{"compound": "Mg3Pd4Ga4", "space_group": "Immm", "method": "DFT (r2SCAN)", "Fermi-level density of states [per eV per atom]": 0.31}